Simulation summary

Q: What does BEEF-vdW give for CsNaMg₂P₂ (P4mm, tetragonal)?
A: The volume is 27.7 Å³/atom.

Q: What does HSE06+D3 give for LaH₂I (P-3m1, trigonal) (+3.6% shear strain between [11-20] and [0001])?
A: The calculated smallest direct gap is 3.501 eV, the energy relative to the unstrained cell is 0.342 meV/atom and the shear stress is 0.154 GPa.

Task: estimate the HSEsol result for Te₂Se (R3m, rhombohedral).
Answer: calculated smallest direct gap 0.927 eV

Q: What does MACE-MPA-0 (machine-learned potential) give for TiZn₂Si (P4/mmm, tetragonal)?
A: The bulk modulus is 128 GPa.

Task: estimate the PET-MAD-S 1.6+D3(BJ) (machine-learned potential) result for ZnAl₂Se₄ (I-42m, tetragonal) (-1% biaxial strain in the (110) plane) (remark: without LO-TO splitting).
Answer: highest zone-center phonon 420 cm-1

Task: estimate the DFT (r2SCAN) result for KBrCl2 (R-3m).
Answer: calculated smallest direct gap 2.779 eV

Q: What does r2SCAN+D3(BJ) give for Au₃Ga₃S₃Te₂Se (P31m, trigonal)?
A: The density is 7.084 g/cm³, the mean distance to the nearest neighbour is 2.444 Å, the lattice constant a is 6.468 Å, the lattice constant c is 7.960 Å and the mean distance from the Au site to its 4 nearest neighbours is 2.594 Å.

Q: What does hybrid DFT (HSE06) give for TaNbCr₄ (F-43m, cubic)?
A: The bulk modulus is 269 GPa.